Relaxed structures from a DFT study of the reaction SiBr2* → SiBr* + Br* on Si-terminated NbSi2(10-12) precovered with 15.6 Si per nm²

They can include metastable forms and reference structures, such as a clean host or a free molecule. Learned potentials proposed many of the starting structures, and made any amorphous part.

A slab (Nb27Si84), relaxed in rev-vdW-DF2 with the first 45 atoms held:
111
Lattice="14.3393 0 0 -4.658 10.7008 0 0 0 27.5" pbc="T T F"
Si 10.837 1.617 6
Si 6.56 2.243 6.037
Si -0.275 5.184 6
Si 9.787 5.81 6.037
Si 2.952 8.751 6
Si -1.325 9.377 6.037
Si 13.782 0.504 6.487
Si 2.67 4.071 6.487
Si 5.897 7.638 6.487
Nb 8.364 0.541 6.881
Si 4.105 1.081 6.863
Nb 11.592 4.108 6.881
Si 7.332 4.648 6.863
Nb 0.479 7.674 6.881
Si 10.559 8.215 6.863
Nb 0.284 2.986 7.313
Nb 3.511 6.553 7.313
Nb 6.738 10.12 7.313
Nb 1.702 0.082 7.744
Nb 4.929 3.648 7.744
Nb 8.156 7.215 7.744
Si 9.119 3.031 7.763
Si -1.993 6.598 7.763
Si 1.234 10.165 7.763
Si 12.238 1.901 8.138
Si 1.126 5.468 8.138
Si 4.353 9.035 8.138
Si 6.803 2.023 8.588
Si 2.526 2.649 8.626
Si 10.03 5.59 8.588
Si 5.753 6.216 8.626
Si -1.082 9.157 8.588
Si 8.981 9.783 8.626
Si 9.748 0.911 9.076
Si -1.364 4.478 9.076
Si 1.863 8.045 9.076
Nb 4.331 0.947 9.47
Si 0.071 1.487 9.451
Nb 7.558 4.514 9.47
Si 3.298 5.054 9.451
Nb 10.785 8.081 9.47
Si 6.525 8.621 9.451
Nb 10.589 3.393 9.901
Nb -0.523 6.96 9.901
Nb 2.704 10.526 9.901
Nb 12.002 0.494 10.325
Si 5.081 3.439 10.313
Si 8.315 7.01 10.35
Nb 4.107 7.623 10.348
Si -2.798 10.56 10.338
Nb 0.884 4.064 10.36
Si 8.229 2.28 10.688
Si 11.437 5.854 10.707
Si 0.342 9.407 10.706
Si 12.83 2.981 11.085
Si 2.718 2.383 11.166
Si 5.956 5.971 11.211
Si 1.726 6.642 11.156
Si 9.223 9.542 11.167
Si 4.951 10.18 11.174
Si 5.792 1.293 11.592
Si 8.975 4.897 11.646
Si -2.116 8.428 11.628
Nb 0.268 1.338 12.094
Si 10.428 1.927 12.128
Nb 3.491 4.919 12.08
Si -0.763 5.561 12.114
Nb 6.745 8.49 12.117
Si 2.543 8.999 12.078
Nb 3.431 0.183 12.409
Nb 6.588 3.754 12.441
Nb 9.775 7.358 12.521
Si 12.179 0.319 12.925
Nb 7.97 0.898 12.944
Nb 11.171 4.497 12.929
Nb 0.069 8.049 12.94
Si 4.283 7.342 12.972
Si 4.27 2.663 13.116
Si 1.487 3.357 13.279
Si 7.392 6.173 13.304
Si -3.521 9.797 13.305
Si -0.925 3.293 13.397
Si 1.39 5.756 13.415
Si 8.925 3.225 13.526
Si 1.151 10.331 13.564
Si 5.237 9.982 13.728
Si -2.221 6.888 13.786
Si 8.441 8.947 14.187
Si 14.003 0.521 14.653
Si 6.43 2.251 14.731
Si 4.031 5.081 14.787
Si -1.313 9.618 14.761
Si 6.358 7.94 14.886
Si 4.228 1.208 15.036
Si 6.319 4.609 15.022
Si 9.499 6.37 15.051
Si 10.96 0.861 15.186
Si 2.826 3.063 15.237
Si 3.992 7.971 15.289
Si 3.079 10.162 15.322
Si 12.26 3.734 15.496
Si 9.921 4.079 15.481
Si 0.952 6.794 15.525
Si 8.713 1.665 15.635
Si 0.842 9.153 15.743
Si -1.321 5.981 15.932
Si -3.216 9.869 16.098
Si -3.098 7.495 16.154
Si 7.443 6.277 16.276
Si 12.828 1.568 16.488
Si 3.053 6.281 16.627
